{"compound": "NaFe4In2SbO12", "space_group": "P21/c", "method": "r2SCAN+U", "modulus of elasticity in shear [GPa]": 70, "Young's modulus E [GPa]": 185}
{"compound": "titanium manganese aluminum germanide Ti4Mn6AlGe", "space_group": "I4mm", "method": "r2SCAN meta-GGA", "modulus of elasticity in shear [GPa]": 57, "Young's modulus E [GPa]": 138}
{"compound": "niobium manganese beryllium germanide Nb6Mn6BeGe5", "space_group": "P-62m", "method": "r2SCAN+rVV10", "modulus of elasticity in shear [GPa]": 106, "Young's modulus E [GPa]": 260}
{"compound": "Ba2LaSc2AlO8", "space_group": "Pmc21", "method": "r2SCAN meta-GGA", "modulus of elasticity in shear [GPa]": 66, "Young's modulus E [GPa]": 169}
{"compound": "chromium mercury carbide Cr2Hg2C", "space_group": "P-3m1", "method": "r2SCAN meta-GGA", "modulus of elasticity in shear [GPa]": 42, "Young's modulus E [GPa]": 111}
{"compound": "LaCu3AlTc3O12", "space_group": "P2/c", "method": "r2SCAN+U", "modulus of elasticity in shear [GPa]": 108, "Young's modulus E [GPa]": 280}
{"compound": "iron titanium oxide Fe8Ti3O18", "space_group": "C2/m", "method": "r2SCAN+U", "modulus of elasticity in shear [GPa]": 55, "Young's modulus E [GPa]": 146}
{"compound": "Y3BO3N2", "space_group": "P-6m2", "method": "r2SCAN meta-GGA", "modulus of elasticity in shear [GPa]": 43, "Young's modulus E [GPa]": 117}
{"compound": "Ti-Nb-Al compound Ti4NbAl", "space_group": "P21/m", "method": "r2SCAN meta-GGA", "modulus of elasticity in shear [GPa]": 49.2, "Young's modulus E [GPa]": 130}
{"compound": "sodium lanthanum ruthenium arsenide NaLaRu4As4", "space_group": "P4/mmm", "method": "r2SCAN meta-GGA", "modulus of elasticity in shear [GPa]": 41, "Young's modulus E [GPa]": 105}
{"compound": "nickel beryllium aluminum arsenide Ni2BeAlAs", "space_group": "P3m1", "method": "r2SCAN meta-GGA", "modulus of elasticity in shear [GPa]": 77, "Young's modulus E [GPa]": 198}
{"compound": "SrBiMn2ScO3", "space_group": "I4mm", "method": "r2SCAN meta-GGA", "modulus of elasticity in shear [GPa]": 46, "Young's modulus E [GPa]": 117}